DFT results

TaNbCo4 [P-6m2], -0.8% biaxial strain in the (0001) plane by GGA-PBE => perpendicular strain ε_⊥ along the (0001) normal 0.630 %